We ran GGA-PBEsol on Ga-doped SrZrO3 perovskite with 1 Ga on Zr sites and 1 interstitial hydrogen per 8 f.u. (stress-free P1 cell, most stable ordering found, pseudocubic frame with a ≤ b ≤ c) (remark: not checked against measurements; the cell is polar, so this may be a frozen ferroelectric's response; includes local shifts around the defects) and found that its point-charge polarization with formal ionic charges is 1.4 μC/cm2.
When the band of the C-C stretch of CH2 bonded to C and Ru (mixed with the C-C stretch of CH3 bonded to C; the lower in wavenumber of 2 such; one mode per cell) at the reacting site after the step Ru(dmbd)(CO)3 → Ru(dmbd)(CO)2* + CO (dmbd = 2,3-dimethylbutadiene) on hydroxylated α-Al2O3(0001) slab bearing 15.3 bridging OH per square nanometer of surface (lateral cell size 1.4 nm²) is calculated with r²SCAN+rVV10 (remark: not checked against measurements; the product may have lower forms), the integrated IR absorption intensity per cell, polarised along the surface normal is 4.3 km/mol.
When pyridine adsorbed on bare rutile GeO2(110) (molecularly adsorbed at 0.93 per nm²) is calculated with HSE06-D3//r²SCAN+rVV10 (remark: depends on the slab's thickness), the adsorption energy (negative if bound) is -1.95 eV.
When Ge(100)-(2×1), with one H on each dimer atom, after replacing 4.7 H per nm² by Cl (1.28 nm² cell) is calculated with HSE06//r²SCAN+rVV10 (remark: r2SCAN+rVV10 missed its lab check on level shifts), the ΔE_vac vs. the unmodified surface (referenced to the potential deep in the slab) is 1.41 eV.